Calculated properties

Q: What does r2SCAN+rVV10 give for triclinic C16H18S2 (P-1, triclinic)?
A: The C 2p orbital occupancy per atom is 3.1, the H 1s orbital occupancy per atom is 0.7, the centroid of the occupied H 1s PDOS (E_VBM = 0) is -5.86 eV, the S 3p orbital occupancy per atom is 4.1 and the centroid of the occupied S 3p PDOS (E_VBM = 0) is -2.97 eV.

Q: What does r2SCAN+rVV10 shifted to the HSE06 gap give for orthorhombic Cs2PbI3Cl (Immm, orthorhombic)?
A: The refractive index extrapolated to infinite wavelength is 1.99, the electronic contribution to the dielectric constant is 3.98, the n(589 nm) is 2.15, the long-wavelength Δn is 0.221, the Δn(589 nm) is 0.411 and the photon energy hν at the 1 per micron onset of direct absorption is 2.51 eV.

Q: What does r2SCAN+rVV10 give for orthorhombic La3GeSe2 (Immm, orthorhombic)?
A: The imaginary part of the interband dielectric function at 3 eV is 6.5 and the imaginary part of the interband dielectric function at 5 eV is 7.6.

Task: estimate the r2SCAN+rVV10 result for CuOsCl6 (C2/m).
Answer: volume per atom 23 Å3/atom

Task: estimate the r²SCAN result for orthorhombic Sr2Ga3Sn (Fmmm, orthorhombic).
Answer: avg. Bader vol. (Sr) 21.2 Å³, avg. Bader vol. (Ga) 27.8 Å³ and avg. Bader vol. (Sn) 37.2 Å³

Q: What does r²SCAN give for cubic Ba4Cu (Pm-3m, cubic)?
A: The enthalpy of formation is 0.0 eV per atom.

Q: What does r2SCAN+rVV10 give for Cs2PbCdBr6 (Fm-3m)?
A: The enthalpy of formation is -1.5 eV per atom.

Q: What does r2SCAN+U give for rhombohedral Li6CoBr6Cl2 (R-3m, rhombohedral)?
A: The absolute value of the nuclear quadrupole coupling constant of bromine is 51.0 MHz, the frequency of the uppermost Br NQR line is 25.6 MHz, the principal EFG component V_zz at the Cl site is -0.038 ×10²¹ V/m², the η of the EFG at Cl is 0.03, the absolute value of the nuclear quadrupole coupling constant of chlorine is 0.075 MHz and the frequency of the uppermost Cl NQR line is 0.038 MHz.

Task: estimate the r²SCAN result for CrB (Pnma).
Answer: elastic stiffness constant C44 226 GPa, elastic stiffness constant C55 160 GPa and elastic stiffness constant C66 267 GPa

Q: What does r2SCAN+rVV10 give for trigonal KCdPaCl6 (P-31c, trigonal)?
A: The avg. Bader vol. (K) is 21.2 Å³, the avg. Bader vol. (Cd) is 24.6 Å³, the avg. Bader vol. (Pa) is 20.0 Å³ and the avg. Bader vol. (Cl) is 34.5 Å³.

Q: What does r²SCAN give for TiPdCuAu (I-4m2)?
A: The enthalpy of formation is -0.4 eV per atom.

Q: What does r²SCAN give for monoclinic Cu(O2)(SeO3) (P2_1/c, monoclinic)?
A: The magnetization M is 0.0 μB/atom.

Q: What does r2SCAN+rVV10 give for trigonal TlBaYBr6 (P-31c, trigonal)?
A: The Br 4p orbital occupancy per atom is 5.5 and the centroid of the occupied Br 4p PDOS (E_VBM = 0) is -1.65 eV.

Q: What does r²SCAN give for Sr2CuO2Se (P4/mmm)?
A: The energy separation to the next valence band of the same spin is 0.00 eV.

Q: What does r²SCAN give for Sc4RuIr (P4/mmm)?
A: The D(E_F) is 0.64 per eV per atom.

Task: estimate the r2SCAN+rVV10 result for triclinic C17H12ClNO2 (P-1, triclinic).
Answer: density of states effective mass for electrons 5.6 m₀, effective conduction band density of states (300 K) 3.3e+20 cm^-3, gap to the next-higher conduction band 0.17 eV, hole effective mass 3.7 m₀, effective hole mass for density of states calculations 3.1 m₀ and VB effective density of states at 300 K 1.4e+20 cm^-3